Calculated properties

We ran r²SCAN+rVV10 on Cd2ZnAs2 [I4_1/acd, No. 142] and found that its density is 6.19 g/cm³, its energy above competing phases is 6 meV/atom and its cohesive energy is 2.25 eV/atom.